Simulation summary

Crystal, Symmetry, System, Theory, Result
ZrTiSe4, P2/m, "Cl substituting for Se (next to 1 Ti and 2 Zr), 1 in 16", LDA, density of states within about 0.4 eV of the Fermi level 0.386 states/eV per atom
tetragonal Ca2Ag4ZnGa3, P-4m2, -, r2SCAN, lattice constant a 4.298 Å; lattice constant c 11.07 Å